BaCaAu2 [P4/mmm] | AM05 | density of states within about 0.2 eV of the Fermi level: 0.662 states/eV per atom | mean Fermi velocity: 5.209 10⁵ m/s